DFT results

When Zn2GeSiN4 (I-42m, #121) is calculated with PET-OMat-S (machine-learned potential), the atomic volume is 11.1 Å^3/atom.
We ran WC on AgInGeSe4 (I-4, #82) and found that its atomic volume is 25.9 Å^3/atom.
We ran PET-OMat-S (machine-learned potential) on BAl4P4As (R3m, #160) and found that its atomic volume is 19.6 Å^3/atom.
We ran PBEsol on Al2TiO5 (Pnnm, #58) ((010)-plane biaxial strain: +2%) and found that its atomic volume is 12.0 Å^3/atom.